Task: estimate the rev-vdW-DF2//r²SCAN+rVV10 result for the reaction Si2Cl6(g) → SiCl3* + SiCl3* (dissociative adsorption; SiCl3 goes to the Si rest atom and SiCl3 to the Si adatom) at an adatom and the nearest rest atom (bare Si and bare Si) on adatom-reconstructed clean Si(111)-2×2 (cell cross-section 1.54 nm² parallel to the surface) (remark: not checked against measurements).
Answer: reaction energy with the separated reactants as the zero of energy, to the product -2.37 eV

Q: What does r²SCAN+rVV10//rev-vdW-DF2 give for the Langmuir–Hinshelwood step Al(CH3)2* + RhCl(CO)2* → Al(CH3)2Cl* + Rh(CO)2* on Rh(100) (remark: this method puts whole depositions too far uphill)?
A: The energy change of the surface reaction, each species adsorbed on its own is -0.27 eV.

Q: What does r²SCAN on r²SCAN+rVV10 geometries give for the reaction S-S + HCl → S-Cl + H-S of one molecule with one S-S bond in a-GeS2 (at one 2.06 Å bond picked for a low product, with the attacked S bonded to 1 S and 1 Ge, and the leaving S to 1 S and 1 Ge at an angle of 114° to the bond) (remark: the same calculation in r2SCAN+rVV10 missed its lab check on reaction energies; a learned potential made the glass)?
A: The net reaction energy E_rxn (reference: molecule in vacuum and empty glass matrix, negative values favorable) is -0.08 eV.

Q: What does RPBE//rev-vdW-DF2 give for CHCCHC* + CH* formation from CHCHCCHC* on the (210) plane of HfSi with a terminating Si layer (unit cell edges b < c < a) (remark: not checked against measurements)?
A: The energy change of the surface reaction, each species adsorbed on its own is 0.67 eV.

Task: estimate the rev-vdW-DF2 result for the reaction CH2CH2NCH2* → CH2CHNCH2* + H* on Al-terminated Ni2Al3(10-11) (remark: not checked against measurements).
Answer: energy change of the surface reaction, each species adsorbed on its own -0.30 eV

Task: estimate the RPBE//rev-vdW-DF2 result for the reaction AlCpI2* → AlI2* + (Cp)* on Al-terminated NiAl(100) (remark: this method puts whole depositions too far uphill; an adsorbate's ring lies on the surface, and has nearly left its metal; an adsorbate has partly split).
Answer: energy change of the surface reaction, each species adsorbed on its own -0.63 eV

Task: estimate the HSE06-D3(BJ)//r²SCAN+rVV10 result for the reaction O-H* + SiH(NMe2)3 → O-SiH(NMe2)2* + HNMe2 (first ligand exchange) on hydroxylated α-Al2O3(0001) with 15.3 bridging OH/nm² (cell cross-section 1.37 nm² parallel to the surface) (remark: not checked against measurements).
Answer: reaction energy from separated reactants to separated products, best site found -1.16 eV

Task: estimate the ωB97M-V//r²SCAN+rVV10 with a CCSD(T) cluster correction result for the reaction O-SiH2(NEt2)* + OH → O-SiH(NEt2)(OH)* + H (ligand's substitution by a radical; following O-H* + SiH2(NEt2)2 → O-SiH2(NEt2)* + HNEt2; the grafted Si is bonded to one O of the surface) on α-cristobalite SiO2(101) with single silanols (one OH per surface Si) at 4.9 per nm² (cell cross-section 1.63 nm² parallel to the surface) (remark: not checked against measurements).
Answer: energy of reaction between isolated reactants and isolated products -1.87 eV and pre-desorption reaction energy, from separated reactants to adsorbed products -1.47 eV